Simulation summary

compound	space group	case	theory	substitution energy [eV]
TaSi2 (tantalum disilicide)	P3112	Ga(Ta) center, 1 in 9	DFT-r2SCAN	4.34